DFT-r2SCAN predicts that Gd3ScO [Pm-3m, cubic] has a mean Bader atomic volume of gadolinium of 27.2 Å3, a mean Bader atomic volume of scandium of 24.8 Å3 and a mean Bader atomic volume of oxygen of 12.7 Å3.

DFT-r2SCAN predicts that HfOsGe [P-62m, hexagonal] has a N_5d(EF) of Hf in states/(eV·Hf atom) of 0.42, a N_5d(EF) of Os in states/(eV·Os atom) of 0.49, a N_4s(EF) of Ge in states/(eV·Ge atom) of 0.016 and a N_4p(EF) of Ge in states/(eV·Ge atom) of 0.16.

r2SCAN+rVV10 predicts that AgScSnSe4 [Imma, orthorhombic] has a mean Bader atomic volume of silver of 23.5 Å3, a mean Bader atomic volume of scandium of 10.8 Å3, a mean Bader atomic volume of tin of 17.3 Å3 and a mean Bader atomic volume of selenium of 31.4 Å3.

r2SCAN+rVV10 predicts that LaSnSb3 [Pbcm, orthorhombic] has an electric field gradient Vzz at La of 1.97 ×10²¹ V/m², a La quadrupolar asymmetry parameter ηQ of 0.98, a magnitude of CQ(La) of 9.81 MHz, a position of the highest-frequency peak in the lanthanum NQR spectrum of 1.88 MHz, an electric field gradient Vzz at Sn of -6.38 ×10²¹ V/m² and a Sn quadrupolar asymmetry parameter ηQ of 0.72.

r2SCAN+rVV10 predicts that BaAgVS4 [P21/m, monoclinic] has an electric field gradient Vzz at V of -2.36 ×10²¹ V/m², a V quadrupolar asymmetry parameter ηQ of 0.99, a magnitude of CQ(V) of 2.96 MHz and a position of the highest-frequency peak in the vanadium NQR spectrum of 0.568 MHz.

DFT-r2SCAN gives Sc4RhPd2Au [R-3m, rhombohedral] an ε2 at 3 eV excluding the intraband (Drude) term of 5.3 and an ε2 at 5 eV excluding the intraband (Drude) term of 11.

DFT-r2SCAN predicts that Mn4SbAs3 [P-6m2, hexagonal] has a magnetization M of 1.85 μB/atom.

r2SCAN+U predicts that Cs2NbV3F12 [R-3m, rhombohedral] has a Js of 0.38 T.

DFT-r2SCAN gives recoil-free γ-ray resonance absorption by ruthenium-99 in La2ZnRuO6 [P21/m, monoclinic] an average isomer shift relative to Ru metal of -0.33 mm/s.

DFT-HSE06 gives BaMnNpO5 [C2/c, monoclinic] a calculated smallest direct gap of 2.56 eV.

DFT-r2SCAN gives Sm2Te4O11 [C2/c] a density of states effective mass for electrons of 3.8 m₀, an effective density of states in the conduction band at 300 K of 1.8e+20 cm^-3, a spacing of the two lowest CBs of 0.01 eV, an effective hole mass of 2.1 m₀, an effective hole mass for density of states calculations of 2.3 m₀ and a valence band effective density of states Nv at 300 K of 8.9e+19 cm^-3.

DFT-r2SCAN predicts that Ti2IrGa [Cmmm, orthorhombic] has a number of electrons in occupied 3d states per Ti atom of 2.9, a centroid of the occupied Ti 3d PDOS (EF = 0) of -2.00 eV, a number of electrons in occupied 5d states per Ir atom of 7.9, a centroid of the occupied Ir 5d PDOS (EF = 0) of -3.31 eV, a number of electrons in occupied 4s states per Ga atom of 1.2 and a centroid of the occupied Ga 4s PDOS (EF = 0) of -7.19 eV.